DFT results

When a Cl atom (bonded to Ti of the surface; Cl-surface Ti 2.26 Å; one of 2 alike) of reacted GeCl4 (split into Ge (on Si) and 4 × Cl (on Ti)) on bare (001) surface of C54-TiSi2 (surface coverage 0.64 nm⁻²) is calculated with RPBE ΔSCF on r2SCAN+rVV10 geometries (remark: its lab check passed, but had no case like this; the thin slab distorts; the surface is metastable, as it has a lower form; other products may be lower), the core-level Cl 2p3/2 binding energy (from the Fermi level, calibrated to one measured line) is 197.96 eV. We ran PBEsol ΔSCF on r2SCAN+rVV10 geometries on a surface Cl atom (bonded to H and Hf; donating an H bond to Cl; 0.9 Å above the adsorbate-free surface's top heavy atom) beside reacted HF (split into F (on Hf) and H (on Cl)) on Cl-covered m-HfO2(-111) surface with 2.3 nm⁻² terminal and 6.9 nm⁻² bridging Cl (surface coverage 0.76 nm⁻²) (remark: its lab check passed, but had no case like this; other products may be lower) and found that its core-level Cl 2p3/2 binding energy (from the vacuum level of the adsorbate-free surface, calibrated to one measured line) is 205.60 eV. When a Cl atom (bonded to Si, and to La of the surface) of intact adsorbed SiMe3Cl on bare h-La2O3(0001) (surface coverage 0.83 nm⁻²) is calculated with HSE06 ΔSCF on r2SCAN+rVV10 geometries (remark: its lab check passed, but had no case like this; at best metastable, as a reacted form is lower; a little less sure, as it converged slowly), the core-level Cl 2p3/2 binding energy (from the vacuum level of the adsorbate-free surface, calibrated to one measured line) is 204.79 eV. When a Cl atom (bonded to Al; one of 3 alike) of intact adsorbed AlCl3 on a-Si3N4 with 4.3 F/nm² and 4.3 NH/nm² (surface coverage 0.86 nm⁻²) is calculated with PBEsol ΔSCF on r2SCAN+rVV10 geometries (remark: its lab check passed, but had no case like this; one small patch, and a learned potential made the glass; the surface is metastable, as it has a lower form), the core-level Cl 2p3/2 binding energy (from the vacuum level of the adsorbate-free surface, calibrated to one measured line) is 203.71 eV. When a Cl atom (bonded to Ti; one of 4 alike) of intact adsorbed TiCl4 on OH/H-terminated AlN(10-10) (one OH on each top-layer Al, one H on each top-layer N) (surface coverage 1.08 nm⁻²) is calculated with r2SCAN ΔSCF on r2SCAN+rVV10 geometries (remark: its lab check passed, but had no case like this; the surface is metastable, as it has a lower form), the core-level Cl 2p3/2 binding energy (from the vacuum level of the adsorbate-free surface, calibrated to one measured line) is 203.01 eV. When a Cl atom (bonded to 3 Zn of the surface) of reacted TiCl4 (split into Cl3Ti (on F, O and Zn) and Cl (on Zn)) on wurtzite ZnO(10-10) fluorinated to 11.9 F/nm² (surface coverage 0.75 nm⁻²) is calculated with PBEsol ΔSCF on r2SCAN+rVV10 geometries (remark: its lab check passed, but had no case like this; the surface is metastable, as it has a lower form; other products may be lower), the core-level Cl 2p3/2 binding energy (from the vacuum level of the adsorbate-free surface, calibrated to one measured line) is 205.87 eV. We ran r2SCAN ΔSCF on r2SCAN+rVV10 geometries on a surface Cl atom (bonded to Al, and to Hf of the adsorbate; accepting an H bond from O; 0.2 Å below the adsorbate-free surface's top heavy atom) beside the adsorbed product of the step O-H* + Hf(NEtMe)4 → O-Hf(NEtMe)3* + HNEtMe on chlorinated α-Al2O3(0001), with 5.1 terminal Cl and 5.1 bridging OH per nm² (surface coverage 0.73 nm⁻²) (remark: its lab check passed, but had no case like this; the product may have lower forms) and found that its core-level Cl 2p3/2 binding energy (from the vacuum level of the adsorbate-free surface, calibrated to one measured line) is 205.55 eV.